First-principles data

formula  symmetry  system  theory  remark  γ_surf [J m-2]
cuprite (Cu2O)  -  (111)-oriented surface, 9.9 Å thick  MACE-MPA-0 (machine-learned potential)  -  0.78
Bi2Sb2Te5Se  Cm  (010) surface, 8.6 Å film  DFT-r2SCAN  doubtful: it includes the strain energy of another functional's geometry  0.26